formula & space group & theory & result \\
\hline
GeOsS & Pmn21 & r²SCAN & 3p orbital population per S atom (occupied states) 4.3; barycentre of the filled part of the S 3p band referenced to the valence band edge E$_{v}$ -4.81 eV \\
hexagonal Ba$_{2}$Zn$_{2}$SnSi & P-6m2, no. 187 & r²SCAN & 5p orbital population per Sn atom (occupied states) 4.2; occupied Sn 5p band center relative to the Fermi level -1.80 eV; 3p orbital population per Si atom (occupied states) 4.2; occupied Si 3p band center relative to the Fermi level -1.80 eV \\
tetragonal RuAl$_{2}$ & I4/mmm, no. 139 & r²SCAN & 4d orbital population per Ru atom (occupied states) 7.6; occupied Ru 4d band center relative to the Fermi level -3.11 eV; 3p orbital population per Al atom (occupied states) 2.1; occupied Al 3p band center relative to the Fermi level -4.45 eV \\
orthorhombic InAl$_{4}$Te$_{7}$ & Pmn2$_{1}$, no. 31 & r²SCAN+rVV10 & 5s orbital population per In atom (occupied states) 1.6; barycentre of the filled part of the In 5s band referenced to the valence band edge E$_{v}$ -3.83 eV; 5p orbital population per In atom (occupied states) 1.4; 3p orbital population per Al atom (occupied states) 1.8; 5s orbital population per Te atom (occupied states) 1.7; barycentre of the filled part of the Te 5s band referenced to the valence band edge E$_{v}$ -10.93 eV \\
tetragonal TiNi$_{9}$Ga$_{2}$ & P4/mmm, no. 123 & r²SCAN & 4p orbital population per Ga atom (occupied states) 2.5; occupied Ga 4p band center relative to the Fermi level -4.38 eV \\
tetragonal ordered Mg$_{0.625}$Zn$_{0.375}$ & I4/mcm, no. 140 & r²SCAN & 3d orbital population per Zn atom (occupied states) 10; occupied Zn 3d band center relative to the Fermi level -7.66 eV \\
cubic PtSnTe & P2$_{1}$3, no. 198 & r²SCAN & 5d orbital population per Pt atom (occupied states) 8.9; barycentre of the filled part of the Pt 5d band referenced to the valence band edge E$_{v}$ -3.65 eV; 5s orbital population per Sn atom (occupied states) 1.6; barycentre of the filled part of the Sn 5s band referenced to the valence band edge E$_{v}$ -7.16 eV; 5p orbital population per Sn atom (occupied states) 2.4; barycentre of the filled part of the Sn 5p band referenced to the valence band edge E$_{v}$ -3.22 eV \\
triclinic CaSb$_{2}$F$_{12}$ & P-1, no. 2 & r²SCAN+rVV10 & 5s orbital population per Sb atom (occupied states) 0.6; barycentre of the filled part of the Sb 5s band referenced to the valence band edge E$_{v}$ -6.65 eV; 5p orbital population per Sb atom (occupied states) 0.8; barycentre of the filled part of the Sb 5p band referenced to the valence band edge E$_{v}$ -3.45 eV; 2p orbital population per F atom (occupied states) 5.6; barycentre of the filled part of the F 2p band referenced to the valence band edge E$_{v}$ -1.41 eV \\
monoclinic Mg$_{2}$Ag$_{5}$Ga$_{5}$ & C2/m, no. 12 & r²SCAN & 4d orbital population per Ag atom (occupied states) 9.8; occupied Ag 4d band center relative to the Fermi level -5.38 eV; 4s orbital population per Ga atom (occupied states) 1.4; occupied Ga 4s band center relative to the Fermi level -6.12 eV; 4p orbital population per Ga atom (occupied states) 2.5; occupied Ga 4p band center relative to the Fermi level -3.56 eV \\
Nb2Pd9Te & P4/mmm & r²SCAN & 4d orbital population per Nb atom (occupied states) 3.9; occupied Nb 4d band center relative to the Fermi level -3.66 eV; 4d orbital population per Pd atom (occupied states) 9.2; occupied Pd 4d band center relative to the Fermi level -3.53 eV; 5s orbital population per Te atom (occupied states) 1.8; occupied Te 5s band center relative to the Fermi level -12.19 eV \\
Bi2InGaO6 & P21/c & r²SCAN & 5p orbital population per In atom (occupied states) 0.8; barycentre of the filled part of the In 5p band referenced to the valence band edge E$_{v}$ -4.11 eV; 4s orbital population per Ga atom (occupied states) 0.5; barycentre of the filled part of the Ga 4s band referenced to the valence band edge E$_{v}$ -6.18 eV; 4p orbital population per Ga atom (occupied states) 0.7; barycentre of the filled part of the Ga 4p band referenced to the valence band edge E$_{v}$ -4.17 eV \\
triclinic MgSnP$_{2}$O$_{7}$ & P-1, no. 2 & r²SCAN & 2p orbital population per O atom (occupied states) 5.1; barycentre of the filled part of the O 2p band referenced to the valence band edge E$_{v}$ -4.46 eV \\
triclinic PdPt$_{4}$Sb & P-1, no. 2 & r²SCAN & 4d orbital population per Pd atom (occupied states) 9.3; occupied Pd 4d band center relative to the Fermi level -2.76 eV; 5d orbital population per Pt atom (occupied states) 9.1; occupied Pt 5d band center relative to the Fermi level -3.18 eV; 5s orbital population per Sb atom (occupied states) 1.6; occupied Sb 5s band center relative to the Fermi level -10.53 eV \\
orthorhombic La$_{7}$Ru$_{2}$Au$_{2}$ & Imm2, no. 44 & r²SCAN & 5d orbital population per La atom (occupied states) 2.2; occupied La 5d band center relative to the Fermi level -1.60 eV; 4f orbital population per La atom (occupied states) 0.2; occupied La 4f band center relative to the Fermi level -1.55 eV; 4d orbital population per Ru atom (occupied states) 7.4; occupied Ru 4d band center relative to the Fermi level -1.95 eV \\
monoclinic Tl$_{2}$PbTcBr$_{8}$ & P2/m, no. 10 & r²SCAN+rVV10 & 6s orbital population per Tl atom (occupied states) 1.9; barycentre of the filled part of the Tl 6s band referenced to the valence band edge E$_{v}$ -3.65 eV; 6p orbital population per Tl atom (occupied states) 0.9; 6s orbital population per Pb atom (occupied states) 2.0; barycentre of the filled part of the Pb 6s band referenced to the valence band edge E$_{v}$ -6.92 eV; 6p orbital population per Pb atom (occupied states) 1.4 \\
Ru2ZnSi & Cmcm & r²SCAN & 4d orbital population per Ru atom (occupied states) 7.7; occupied Ru 4d band center relative to the Fermi level -2.41 eV; 3d orbital population per Zn atom (occupied states) 9.9; occupied Zn 3d band center relative to the Fermi level -7.23 eV; 3p orbital population per Si atom (occupied states) 2.7; occupied Si 3p band center relative to the Fermi level -4.44 eV \\
cubic PdPtAgIn & F-43m, no. 216 & r²SCAN & 5s orbital population per In atom (occupied states) 1.2; occupied In 5s band center relative to the Fermi level -6.49 eV; 5p orbital population per In atom (occupied states) 2.2; occupied In 5p band center relative to the Fermi level -3.88 eV \\
hexagonal Mg$_{4}$Pt$_{2}$GeSi & P-6m2, no. 187 & r²SCAN & 5d orbital population per Pt atom (occupied states) 9.2; occupied Pt 5d band center relative to the Fermi level -4.71 eV; 4s orbital population per Ge atom (occupied states) 1.6; occupied Ge 4s band center relative to the Fermi level -9.67 eV; 4p orbital population per Ge atom (occupied states) 3.6; occupied Ge 4p band center relative to the Fermi level -4.15 eV \\
orthorhombic BaNiNpSe$_{3}$ & Cmcm, no. 63 & r²SCAN+rVV10 & 5p orbital population per Ba atom (occupied states) 6.0; occupied Ba 5p band center relative to the Fermi level -13.74 eV; 3d orbital population per Ni atom (occupied states) 8.9; occupied Ni 3d band center relative to the Fermi level -1.52 eV; 6d orbital population per Np atom (occupied states) 2.3; 5f orbital population per Np atom (occupied states) 4.2 \\
monoclinic Y$_{3}$PdSn$_{3}$ & C2/m, no. 12 & r²SCAN & 5p orbital population per Sn atom (occupied states) 3.0; occupied Sn 5p band center relative to the Fermi level -2.53 eV \\
TlGeSbSe3 & P21/m & r²SCAN+rVV10 & 6s orbital population per Tl atom (occupied states) 1.9; barycentre of the filled part of the Tl 6s band referenced to the valence band edge E$_{v}$ -5.17 eV; 6p orbital population per Tl atom (occupied states) 1.0; 4s orbital population per Ge atom (occupied states) 1.7; barycentre of the filled part of the Ge 4s band referenced to the valence band edge E$_{v}$ -7.45 eV; 4p orbital population per Ge atom (occupied states) 2.2 \\
CoAl2F9 & C2/m & r²SCAN+U & 3d orbital population per Co atom (occupied states) 6.5; barycentre of the filled part of the Co 3d band referenced to the valence band edge E$_{v}$ -4.51 eV; 3p orbital population per Al atom (occupied states) 0.5; barycentre of the filled part of the Al 3p band referenced to the valence band edge E$_{v}$ -3.84 eV; 2p orbital population per F atom (occupied states) 5.7; barycentre of the filled part of the F 2p band referenced to the valence band edge E$_{v}$ -2.34 eV \\
monoclinic Sc$_{3}$MgIn$_{2}$ & C2/m, no. 12 & r²SCAN & 3d orbital population per Sc atom (occupied states) 2.0; occupied Sc 3d band center relative to the Fermi level -1.38 eV; 5s orbital population per In atom (occupied states) 1.3; occupied In 5s band center relative to the Fermi level -6.03 eV; 5p orbital population per In atom (occupied states) 2.8; occupied In 5p band center relative to the Fermi level -2.32 eV \\
monoclinic RbBeGaBr$_{4}$ & P2$_{1}$/m, no. 11 & r²SCAN+rVV10 & 4p orbital population per Rb atom (occupied states) 6.0; barycentre of the filled part of the Rb 4p band referenced to the valence band edge E$_{v}$ -10.01 eV; 4s orbital population per Ga atom (occupied states) 1.9; barycentre of the filled part of the Ga 4s band referenced to the valence band edge E$_{v}$ -2.84 eV; 4p orbital population per Ga atom (occupied states) 0.8; 4p orbital population per Br atom (occupied states) 5.4 \\